Zn2SiS4 (I-42m), neutral S vacancy, S-rich by DFT (r2SCAN) → energy of formation 3.15 eV
3R delafossite YCuO2, neutral vacancy on the O sublattice, O-rich by DFT (r2SCAN) → energy of formation 5.58 eV
GaAl3Sb4 (P-43m, cubic), neutral vacancy on the Ga sublattice, Ga-rich by r2SCAN+rVV10 → energy of formation 2.93 eV
MgCdTe2 (P-4m2, tetragonal), neutral vacancy on the Mg sublattice, Mg-rich by r2SCAN+rVV10 → energy of formation 4.20 eV
Y2IrGe2 (C2/m), neutral Y vacancy, Y-rich by DFT (r2SCAN) → energy of formation 3.57 eV
olivine-type Mg2SnSe4, neutral vacancy on the Se sublattice, Se-rich by r2SCAN+rVV10 → energy of formation 1.48 eV
4H-SnS2 (P63mc), neutral S vacancy, S-rich by HSE06+D3 → energy of formation 2.41 eV
α-silver gallium oxide, neutral vacancy on the O sublattice, O-rich by hybrid DFT (HSE06) → energy of formation 3.77 eV